Simulation summary

O2/Ti(0001) with 3/8 ML coadsorbed oxygen (distant from the pair) by PET-MAD (a learned potential) -> O2 dissociation barrier 0.00 eV, O2 dissociative adsorption energy -13.8 eV
O2 on the Os(0001) surface strained by -4% with 3/4 monolayer of preadsorbed oxygen by PET-MAD (a learned potential) -> O2 dissociation barrier 0.00 eV, O2 dissociative adsorption energy -3.91 eV
O2 on the Re(0001) surface strained by -4.8% with 3/4 monolayer of preadsorbed oxygen by BEEF-vdW (Quantum ESPRESSO, free layers: 2, layers: 4) -> O2 dissociation barrier 0.56 eV, O2 dissociative adsorption energy -5.33 eV
O2 on a Cu monolayer on Rh(111) with 1/2 ML of preadsorbed O by PET-MAD (a learned potential) -> O2 dissociation barrier 0.00 eV, O2 dissociative adsorption energy -1.49 eV
O2 on O-precovered 1 ML Re/Os(0001) (3/4 ML O, -2% strain) by BEEF-vdW (VASP) -> O2 dissociation barrier 0.38 eV, O2 dissociative adsorption energy -4.96 eV, work function before O2 arrives 6.53 eV
O2/Pb(111) (θO = 1/2 ML) by PET-MAD (a learned potential) -> O2 dissociation barrier 0.00 eV, O2 dissociative adsorption energy -6.34 eV
O2 on the (110) face of vanadium with 3/8 of a monolayer of O adatoms at sites neighboring the pair by the mean of r²SCAN and BEEF-vdW -> O2 dissociation barrier 0.00 eV, O2 dissociative adsorption energy -8.51 eV, work function before O2 arrives 4.99 eV
O2/Cu(111) (θO = 1/4 ML) by the mean of r²SCAN and BEEF-vdW -> O2 dissociation barrier 0.26 eV, O2 dissociative adsorption energy -0.202 eV, work function before O2 arrives 5.89 eV
O2 on Pt_ML/Ir(111) (θO = 3/8 ML, O adjacent to the pair) by PET-MAD (a learned potential) -> O2 dissociation barrier 0.00 eV, O2 dissociative adsorption energy -1.06 eV
O2 on Rh_ML/Ir(111) (θO = 3/8 ML, O adjacent to the pair) by the mean of r²SCAN and BEEF-vdW -> O2 dissociation barrier 0.25 eV, O2 dissociative adsorption energy -2.23 eV, work function before O2 arrives 6.11 eV
O2/Co(0001) with 3/8 ML coadsorbed oxygen (distant from the pair) by the mean of r²SCAN and BEEF-vdW -> O2 dissociation barrier 0.00 eV, O2 dissociative adsorption energy -2.50 eV, work function before O2 arrives 6.26 eV
O2 on Be(0001) at +10% strain, with oxygen at 1/2 ML by BEEF-vdW (VASP) -> O2 dissociation barrier 0.00 eV, O2 dissociative adsorption energy -10.7 eV, work function before O2 arrives 3.72 eV
O2/Mo(110) (clean surface) by r²SCAN (VASP) -> O2 dissociation barrier 0.00 eV, O2 dissociative adsorption energy -8.45 eV, work function before O2 arrives 4.74 eV
O2 on a monolayer of Zn on Re(0001), with oxygen at 1/4 ML by PET-MAD (a learned potential) -> O2 dissociation barrier 0.00 eV, O2 dissociative adsorption energy -6.13 eV
O2/Pt(111) with 3/8 ML coadsorbed oxygen (distant from the pair) by PET-MAD (a learned potential) -> O2 dissociation barrier 0.00 eV, O2 dissociative adsorption energy -2.23 eV
O2 on O-precovered 1 ML Os/W(110) (3/4 ML O, -3% strain) by PET-MAD (a learned potential) -> O2 dissociation barrier 0.00 eV, O2 dissociative adsorption energy -5.01 eV
O2 on the (111) face of iridium with 3/8 of a monolayer of O adatoms at sites neighboring the pair by BEEF-vdW (Quantum ESPRESSO) -> O2 dissociation barrier 0.13 eV, O2 dissociative adsorption energy -1.68 eV, work function before O2 arrives 6.31 eV
O2/Pd(111) with 3/8 ML coadsorbed oxygen (distant from the pair) by the mean of r²SCAN and BEEF-vdW -> O2 dissociation barrier 0.66 eV, O2 dissociative adsorption energy -0.334 eV
O2 on the W(110) surface strained by +2% with 1/2 monolayer of preadsorbed oxygen by PET-MAD (a learned potential) -> O2 dissociation barrier 0.00 eV, O2 dissociative adsorption energy -8.79 eV
O2 on the oxygen-covered (0001) face of ruthenium (-3% applied strain, 3/8 monolayer, adsorbed O at a distance from the pair) by PET-MAD (a learned potential) -> O2 dissociation barrier 0.00 eV, O2 dissociative adsorption energy -5.81 eV
O2 on a Cu monolayer on Pt(111) with 1/2 ML of preadsorbed O by PET-MAD (a learned potential) -> O2 dissociation barrier 0.00 eV, O2 dissociative adsorption energy -2.55 eV
O2 on a Ti monolayer on Ir(111) with 1/4 ML of preadsorbed O by PET-MAD (a learned potential) -> O2 dissociation barrier 0.00 eV, O2 dissociative adsorption energy -12.7 eV